Calculated properties

| formula | theory | remark | result |
|---|---|---|---|
| Sr(101̄0) [P6₃/mmc] grown on GeO₂(100) [P4₂/mnm] | r2SCAN+rVV10 | this method failed a lab check: work of separation | work of separation per unit area 2.55 J/m^2 |
| Fm-3m RbCl(100) on I4/mmm Ca4As2O(001) | r2SCAN+rVV10 | - | work of separation per unit area 0.71 J/m^2; shortest interatomic distance across the interface 2.84 Å; interface dipole potential step ΔV -1.40 eV |
| CdS/Hg₀.₆₈₇₅Mg₀.₃₁₂₅S, (001) orientation, at the in-plane lattice constant of InP | HSE06 + SOC | - | ΔEc (Hg₀.₆₈₇₅Mg₀.₃₁₂₅S relative to CdS) -0.469 eV; ΔEv (CdS relative to Hg₀.₆₈₇₅Mg₀.₃₁₂₅S) -0.324 eV; theoretical bandgap of CdS 2.092 eV; theoretical bandgap of Hg₀.₆₈₇₅Mg₀.₃₁₂₅S 1.300 eV |
| TiGe₂(111) [Fddd] grown on Cu₂MgSiS₄(010) [Pmn2₁] | r2SCAN+rVV10 | this method failed a lab check: work of separation | work of separation per unit area 0.52 J/m^2 |
| film of PdSn₃ on GaSb(001) | r2SCAN with HSE06 band edges | this method failed its lab check | electron barrier height 0.42 eV; hole barrier height 0.12 eV |
| BaZr₀.₇₅Ge₀.₂₅O₃/SrZr₀.₅Sn₀.₅O₃, (001) orientation, at the in-plane lattice constant of SrZr₀.₅Sn₀.₅O₃ | a dielectric-dependent hybrid + SOC | this method failed a lab check: barrier for electrons | ΔEc (SrZr₀.₅Sn₀.₅O₃ relative to BaZr₀.₇₅Ge₀.₂₅O₃) 0.840 eV |
| Ti₂AlN(0001) [P6₃/mmc] grown on GeSe(100) [Pnma] | r2SCAN+rVV10 | - | shortest interatomic distance across the interface 2.45 Å; interface dipole potential step ΔV 0.45 eV |
| HfSiS(001) [P4/nmm] grown on ThS₂(001) [Pnma] | r2SCAN+rVV10 | - | shortest interatomic distance across the interface 2.91 Å; interface dipole potential step ΔV 0.02 eV |
| NiAl(110)/Al₂O₃(112̄0) (corundum type) | r2SCAN+rVV10 | - | interfacial separation 1.80 Å |
| Ga₃Be–a-Al₂O₃ interface | r2SCAN with HSE06 band edges | a learned potential made the glass; doubtful | hole barrier height 4.413 eV |
| Zr₂Se(010) [Pnnm] grown on KN₃(100) [I4/mcm] | r2SCAN+rVV10 | - | shortest interatomic distance across the interface 1.99 Å; interface dipole potential step ΔV 1.45 eV |
| a-Ga₀.₈Si₀.₂O₁.₁₆N₀.₂₉ on a GaN substrate | r2SCAN with hybrid band edges | a learned potential made the glass; this method failed a lab check: barrier for electrons | electron tunneling barrier 0.82 eV |